DFT results

Cs2CuCl4 (cesium copper chloride) (I4/mmm, no. 139) by LDA -> formation energy -1.69 eV per atom
Rb2AuGaCl6 (rubidium gold gallium chloride) (Fm-3m, no. 225) by PBEsol -> formation energy -1.28 eV per atom
Y4MnFe3Si4 (P-4m2) by PET-OMat-S (machine-learned potential) -> formation energy -0.63 eV per atom
TaNb2WC4 (R3m) by PW91 (remark: doubtful: it includes the strain energy of another functional's geometry) -> formation energy -0.43 eV per atom